DFT results

compound, symmetry, functional, result
K₂PuTa₂O₇, #139, r2SCAN meta-GGA, N(EF) including spin-orbit coupling 0.33 per eV per atom
MnAu4Ga, P-1, r2SCAN meta-GGA, N(EF) including spin-orbit coupling 0.30 per eV per atom
Mg₂IrPt, #225, r2SCAN meta-GGA, N(EF) including spin-orbit coupling 0.30 per eV per atom; cohesive energy Ec including the spin-orbit interaction 4.33 eV/atom
Mg₂NiAuN, #123, r2SCAN meta-GGA, N(EF) including spin-orbit coupling 0.17 per eV per atom
Au₃In₂Sb₂, #12, r2SCAN meta-GGA, N(EF) including spin-orbit coupling 0.37 per eV per atom
thorium hexaboride (ThB₆), #221, r2SCAN meta-GGA, N(EF) including spin-orbit coupling 0.20 per eV per atom
SnVSe2, P63/mmc, r2SCAN meta-GGA, N(EF) including spin-orbit coupling 0.42 per eV per atom
ditantalum boride (Ta₂B), #140, r2SCAN meta-GGA, N(EF) including spin-orbit coupling 0.44 per eV per atom; cohesive energy Ec including the spin-orbit interaction 7.67 eV/atom
Ba8Au3, R-3, r2SCAN meta-GGA, N(EF) including spin-orbit coupling 1.04 per eV per atom
MgHf4Ru5, P4/mmm, r2SCAN meta-GGA, N(EF) including spin-orbit coupling 0.37 per eV per atom; cohesive energy Ec including the spin-orbit interaction 6.34 eV/atom
Ta₃Nb₂B₆, #65, r2SCAN meta-GGA, N(EF) including spin-orbit coupling 0.24 per eV per atom; cohesive energy Ec including the spin-orbit interaction 7.43 eV/atom
CoNiPt, Imm2, r2SCAN meta-GGA, N(EF) including spin-orbit coupling 0.73 per eV per atom; cohesive energy Ec including the spin-orbit interaction 4.87 eV/atom
TiRh₂Ir, #123, r2SCAN meta-GGA, N(EF) including spin-orbit coupling 0.72 per eV per atom; cohesive energy Ec including the spin-orbit interaction 6.10 eV/atom
Mg₂Pt₃Al₉, #63, r2SCAN meta-GGA, N(EF) including spin-orbit coupling 0.17 per eV per atom; cohesive energy Ec including the spin-orbit interaction 4.29 eV/atom
Y₆AuZn₂, #71, r2SCAN meta-GGA, N(EF) including spin-orbit coupling 0.85 per eV per atom
NbNi2Te2Se, P21/m, r2SCAN+rVV10, N(EF) including spin-orbit coupling 0.43 per eV per atom
Hf₄NiSi, #124, r2SCAN meta-GGA, N(EF) including spin-orbit coupling 0.80 per eV per atom; cohesive energy Ec including the spin-orbit interaction 6.08 eV/atom
Mg₁₄AlBi, #38, r2SCAN meta-GGA, N(EF) including spin-orbit coupling 0.34 per eV per atom
La₂Pt₁₅Au₂, #166, r2SCAN meta-GGA, N(EF) including spin-orbit coupling 0.73 per eV per atom
SiTeSe, #12, r2SCAN+rVV10, N(EF) including spin-orbit coupling 0.40 per eV per atom
Ta₅Al, #65, r2SCAN meta-GGA, N(EF) including spin-orbit coupling 0.98 per eV per atom; cohesive energy Ec including the spin-orbit interaction 6.95 eV/atom
LuPtAs, P63/mmc, r2SCAN meta-GGA, N(EF) including spin-orbit coupling 0.21 per eV per atom
CsRb₁₄Tl₂₇, #189, r2SCAN meta-GGA, N(EF) including spin-orbit coupling 0.41 per eV per atom
WGaAl₄, #182, r2SCAN meta-GGA, N(EF) including spin-orbit coupling 0.14 per eV per atom
Sc5MnPt6, Immm, r2SCAN meta-GGA, N(EF) including spin-orbit coupling 0.48 per eV per atom; cohesive energy Ec including the spin-orbit interaction 5.69 eV/atom
Ca₂SnN₂, #64, r2SCAN meta-GGA, N(EF) including spin-orbit coupling 0.04 per eV per atom
TaVCo, #74, r2SCAN meta-GGA, N(EF) including spin-orbit coupling 1.00 per eV per atom; cohesive energy Ec including the spin-orbit interaction 5.76 eV/atom
Y₂Ag₂Sn, #127, r2SCAN meta-GGA, N(EF) including spin-orbit coupling 0.50 per eV per atom
RhIr₂InB, #123, r2SCAN meta-GGA, N(EF) including spin-orbit coupling 0.59 per eV per atom
Hf3Nb3Ru10B4, Amm2, r2SCAN meta-GGA, N(EF) including spin-orbit coupling 0.23 per eV per atom; cohesive energy Ec including the spin-orbit interaction 6.82 eV/atom
ScTi5Sn3, P63/mcm, r2SCAN meta-GGA, N(EF) including spin-orbit coupling 0.52 per eV per atom
Tl₄Br₃F₂, #12, r2SCAN+rVV10, N(EF) including spin-orbit coupling 0.43 per eV per atom